Computed values

Task: estimate the r²SCAN result for MgSeO₄ (No. 62) (calculated at 300 K).
Answer: phonon thermal conductivity along the a axis 3.8 W/m·K, κL along b 2.5 W/m·K and lattice part of the thermal conductivity along c 2.8 W/m·K